First-principles data

In₅Al₂As₇ (space group P1, no. 1), Hg incorporated on the Al sublattice (site 2 of 2), site fraction 1/4 by DFT-r2SCAN -> lattice constant a 4.244 Å, lattice constant b 7.343 Å, lattice constant c 12.79 Å, mean distance from the doped site to its 4 nearest neighbours 2.630 Å, change in volume per atom 1.492 %
Hf₃SnSe₆Te₂ (space group Cm, no. 8), two-dimensional crystal, 2L by rVV10 -> cleavage energy 0.39 J/m²